crystal  symmetry  method  elastic shear modulus [GPa]  E-modulus [GPa]
PbPo  Fm-3m  r2SCAN+rVV10  25  63
NdYBr₃  C2/m  r2SCAN+rVV10  15  38